Simulation summary

According to r2SCAN+rVV10, LaW2As5 (P-1) has a density of 9.30 g/cm³, an energy above competing phases of 183 meV/atom, a cohesive energy of 4.90 eV/atom and a states at Fermi level of 0.31 per eV per atom.

At the r2SCAN+rVV10 level, ZnCN2 (zinc carbodiimide) (I-4m2) shows a formation energy of -0.16 eV/atom.

At the r²SCAN level, Ba4Ti3TaO12 (P4/mmm) (plane: (0 0 1), along: 1 0 0) shows an ideal shear strength of the (001) planes along a of 30.5 GPa and a shear strain at the peak stress of 30 %.

According to r²SCAN, TiNiPd6Te (I4/mmm) (remark: the magnetic order is undecided) has a largest atomic moment of 1.25 μB, a magnetisation of 0.11 T, a size of the spin polarisation at Fermi level of 49 % and a lead of parallel spins over the best other order of 2 meV per magnetic atom.

At the r2SCAN+rVV10 level, Al3SbO6 (R-3) shows a formation energy of -2.87 eV/atom.

At the HSE06, with r2SCAN's spin-orbit correction level, Zn2SeS (Pna21) (light: 405, lifetime: 1, gap: HSE06, bands: semilocal) shows a calculated band gap in the cell of 2.76 eV.

At the a learned potential, on a structure that the potential relaxed and DFT didn't level, In2Sn7S21 (Cm) shows a volume by a learned potential, on a structure that it relaxed and DFT didn't of 27.34 Å³ per atom, a formation energy by a learned potential, on a structure that it relaxed and DFT didn't of -0.418 eV per atom and an energy above rivals by a learned potential, on a structure that it relaxed and DFT didn't of 71 meV per atom.

According to GGA-PBEsol, Z-phase CrTaN (P4/nmm) has a formation energy of -0.90 eV/atom.

At the r²SCAN level, FePt (iron platinum) (Imma) shows a density of 14.96 g/cm³, an energy above competing phases of 28 meV/atom, a cohesive energy of 5.49 eV/atom and a states at Fermi level of 0.45 per eV per atom. Measurements on FePt (tetraferroplatinum, tetragonal, P4/mmm) find a density of 15.16 g/cm³.

At the r²SCAN level, MoRe4C3 (P-6m2) shows a formation energy of -0.10 eV/atom.

At the r2SCAN+U level, Co2InAlO6 (P-1) shows a formation energy of -1.81 eV/atom.

At the GGA-PBEsol level, Ti2WMn2C2 (I4/mmm) shows a magnetic moment of 0.22 μB/atom.